RPBE predicts that the (110) surface of NdNi4In in F-43m (remark: on (110), C next to Nd and Ni, O to In, Nd and Ni) has an E_ads(dissociated CO, adjacent fragments, RPBE) of 0.07 eV.